Simulation summary

We ran PBEsol on MgO: MgO with 1 C and 2 O added, and 2 Mg removed, in charge state −2, structure 5ca719 and found that its E − E$_{start}$ is -0.77 eV.